Within OFR2, Fe3Pd3PtNi2 in Cm (remark: doubtful: it includes the strain energy of another functional's geometry) is found to have a formation energy referenced to the C2/m phases of Fe3Pt4Ni2 and Fe3Pd4Ni2 of 0.011 meV/atom.